[r²SCAN+rVV10] SrIr2As2 (I4/mmm), (105) surface: WF = 3.35 eV
[RPA on RPBE's orbitals, for r²SCAN+rVV10's lowest face] Ti2ZrC3 (P-3m1): surface formation energy calculated within the random-phase approximation (RPA) = 1.95 J/m^2
[r²SCAN0] Zr7AgSr16O32 (P-1) (remark: the magnetic order is undecided): maximum atomic magnetic moment μ_max = 0.42 μB, magnetisation μ0M = 0.01 T
[the study of doping limits (r²SCAN, against HSE06's band edges)] HgCdP8 (P-1): p-type pinning energy relative to the VBM = -0.43 eV, n-type doping limit below the conduction band minimum = 0.51 eV
[r²SCAN+rVV10] Na2CdTiSe4 (Pc): net spin moment = 0.00 μB/atom
[r²SCAN] full-Heusler TiCo2Si, (211)-oriented surface: WF = 3.88 eV
[r²SCAN+rVV10] BiCoS (P213): E_f = -0.22 eV per atom
[r²SCAN+U] Cu2MoO4 (Cmc21): E_f = -1.32 eV per atom